Calculations on the (100) Nb$_2$Co$_2$In surface (P4/mbm, tetragonal) (t$_{film}$ = 14.0 Å) with PBEsol yield a surface energy σ of 2.37 J/m².

With r2SCAN+rVV10, we obtain for Au substituting for Ni (site 3 of 4) in Co3PdNi4 (R3m) (25% Au) a mean density of states in a window of roughly ±0.4 eV centred on E$_F$ of 1.009 states/eV per atom, an electron spin polarization in an energy window around E$_F$ of -71.45 %, a net magnetic moment of the simulation cell (spin only) of 8.171 μB and a maximum local spin moment of 2.089 μB.

With HSE06+D3(BJ), we obtain for Cl on the S site (next to 3 Sn) in HfSnS$_2$Se$_2$ (C2/m, monoclinic) (1 out of 8) a computed largest gap near E$_F$ of 1.169 eV and a computed E$_{LUMO}$ − E$_{HOMO}$ of 0.000 eV.

With HSE06+D3(BJ), we obtain for Sb on the Se site (site 2 of 2) in NbSe$_2$ (P6$_3$/mmc, hexagonal) (1 out of 32) (remark: doubtful: the cells may differ in a second way, such as a distortion that only some of them made, so their differences needn't come from the stated change) a substitutional energy of 1.67 eV.

Calculations on RbHgBr$_3$ (C2/m, monoclinic) with HSE06 yield a unit cell dimension a of 14.19 Å, a unit cell dimension b of 10.53 Å, a unit-cell edge length c of 5.254 Å, a theoretical density of 4.448 g/cc, a mean nearest-neighbor separation of 2.801 Å and an angle between the a and c axes of the conventional cell of 89.80 deg.

With r2SCAN+D3(BJ)-ATM, we obtain for In$_3$N$_2$As (P3m1, trigonal) a computed E$_{LUMO}$ − E$_{HOMO}$ of 0.000 eV.

With PBEsol, we obtain for ordered LiAl$_{0.5}$Ga$_{0.5}$Se$_{0.5}$Te$_{1.5}$ (P1, triclinic) a heat of formation of -0.70 eV/atom.

With HSE06, we obtain for Ir$_2$PtAl$_3$ (P4/mmm, tetragonal) a volume per atom of 13.7 Å3/atom.